Computed values

| compound | system | method | remark | smallest-magnitude principal value of the ¹³C hyperfine tensor [MHz] | A(¹³C) principal value (second largest in magnitude) [MHz] | principal ¹³C hyperfine coupling constant of largest magnitude [MHz] | core spin-polarisation contribution to the ¹³C Fermi contact term [MHz] |
|---|---|---|---|---|---|---|---|
| 4H-silicon carbide | Au_Si, 4H polytype, charge -1, spin 1, on the hexagonal site of Si, about Cs symmetry, nucleus: C with 3 Si at 1.83 to 1.84 Å and 1 Au at 2.14 Å, 2.14 Å from the atom with the most spin, mean of 2 alike | HSE06 | the ground state is unsure | 4.26 | 7.33 | 50.9 | -18.9 |